Simulation summary

Co6ZrSiGe5 (P6mm) by PET-OMat-S (machine-learned potential) -> average volume per atom 13 Å^3/atom
Pt3RuZr4Si4 (Pm, no. 6) by PBE -> average DOS within approximately ±0.4 eV of the Fermi level 0.516 states/eV per atom